First-principles data

the RPA on formation and cohesion (on r²SCAN's orbitals) run on half-Heusler BiNiY finished: RPA energy of formation ΔE_f = -0.82 eV/atom, RPA cohesive energy = 4.50 eV/atom
r²SCAN+rVV10 run on monoclinic As2S2Te (space group Cc, No. 9), (110) face (remark: perhaps lowered by a distortion) finished: surface energy = 0.33 J m⁻²